DFT results

free-standing (010) slab of antipolar orthorhombic (Pbca) HfO2 with 6 cation layers, top and bottom surfaces each with 2 H2O added per 50 Å², Miller indices of the 10.0 × 5.2 × 5.0 Å cell / r²SCAN on r²SCAN+rVV10 geometries (remark: the same calculation in r2SCAN+rVV10 missed its lab check) / surface energy γ (mean of both faces, relative to the crystal and free H2O at 0 K) 0.4 J/m2 / binding energy per adsorbed H2O relative to the pristine film (negative for favorable binding) -2.368 eV